Computed values

r2SCAN gives the Σ3 (110) twist grain boundary in bcc Mo (pulled along its normal at 0 K with the lateral lattice held, 39-site bicrystal 2.7 Å across at its narrowest with boundaries 15 Å apart, 450 eV cutoff) an average transverse stress at the maximum normal stress, tensile positive of 21.7 GPa and a shear component of the traction on the boundary plane at the maximum normal stress of 0.1 GPa.
r2SCAN predicts that a perfect crystal of fluorite CoSi2 (pulled normal to (111) at 0 K with the lateral lattice held and no shear, in its smallest cell, which allows no slip) (remark: a magnetic state lies lower at the highest stress) has an average transverse stress at the maximum normal stress, tensile positive of 16.0 GPa.